First-principles data

- nickel(II) oxide, freestanding sheet: hybrid DFT (HSE06) (remark: doubtful: the run may have ended in a false, metastable or unconverged electronic or spin state) highest spin moment of any atom 1.221 μB
- cadmium pyrophosphate [C2/m], same cell size and shape as Cd2V2O7: DFT (r2SCAN) calculated band gap 2.97 eV
- Mo2Ru3 [P-3m1], at 10 GPa: DFT (PBEsol) electronic DOS in a window of about ±0.2 eV centered on the Fermi energy 0.948 states/eV per atom
- Al2AsSb [C222]: DFT (PBE) ΔHf -0.33 eV per atom
- platinum, +0.8% (001) biaxial strain: DFT (PBEsol) ρ 21.44 g/cm^3, mean nearest-neighbour (NN) spacing 2.767 Å, distance from platinum to the closest atom in its first coordination shell 2.767 Å, maximum distance from Pt to its first-shell neighbors 2.793 Å, strain component in the direction normal to (001) -1.115 % [observed: unstrained Pt (fc cubic, Fm-3m): density 21.5 g/cm³ (293 K)]
- zirconium titanium tin sulfide (ZrTi2SnS8), freestanding sheet, in-plane εxx = εyy = +2%: DFT (PBEsol) electron affinity (EA) 5.86 eV
- BiSb3Se3Te3, freestanding sheet, in-plane εxx = εyy = +1.2%: DFT (PBEsol) calculated band gap 0.48 eV
- Ni2CoGeSi2 [Pm], +1.5% (001) biaxial strain: PET-OMat-S (machine-learned potential) V/N 12.1 Å^3/atom
- Li2GeCrS6 [R3]: DFT (PBEsol) ΔHf -0.53 eV per atom
- L10 ZnNi: DFT (PBE) K0 148 GPa
- indium gallium aluminum phosphide (In2GaAl3P6) [P3m1]: DFT-LDA effective mass of electrons 0.14 m₀
- chromium nickel thallium selenide (CrNi3Tl2Se4) [P-4m2], uniaxial strain ε = -0.5% along [001]: DFT (PBE) electronic DOS in a window of about ±0.2 eV centered on the Fermi energy 0.921 states/eV per atom, spin polarization near EF 39.61 %, highest spin moment of any atom 2.802 μB